DFT-PBEsol run on calcium fluoride (space group P63/mmc) finished: calculated energy gap = 6.00 eV; vs measured: CaF2 (fluorite, Fm-3m): band gap 12.0 eV
PET-MAD-S 1.6 (machine-learned potential) run on Hf3S4SeTe (space group P3m1) (remark: doubtful: it includes the strain energy of another functional's geometry) finished: ΔHf = -1.63 eV per atom
SevenNet-0 (machine-learned potential) run on CuSe2F (space group C2221) (remark: doubtful: it relaxed to a cell whose proportions differ from the given one's by over 8%) finished: ΔHf = -0.61 eV per atom
DFT (r2SCAN) run on Ti5Co4Al (space group P4/mmm), -2% biaxial strain in the (110) plane (remark: doubtful) finished: net magnetization = 0.43 μB/atom